Calculated properties

With DD-PBE0 on HSE06 geometries, we obtain for a P dopant on a N site next to a Li dopant on a Ga site in GaN (charge -1, spin 1/2, about C3v symmetry, nucleus: Ga with 4 N at 1.89 to 1.97 Å, 3.62 Å from the atom with the most spin, mean of 6 alike) (remark: the isotropic part lacks core polarization) an isotropic hyperfine parameter a(⁶⁹Ga) of -13.1 MHz and a dipolar hyperfine coupling T(⁶⁹Ga) (A∥ = A_iso + 2T) of 0.25 MHz.